DFT results

BaHfN2O8 [P-3m1] by HSE (remark: doubtful) → hole mass (harmonic mean over directions) 2.906 m_e
Xe (xenon) [Im-3m, No. 229], at 4.5 GPa by DSH → calculated smallest direct gap 9.412 eV [expt.: Xe (solid, Fm-3m) at ambient pressure: band gap 9.27 eV]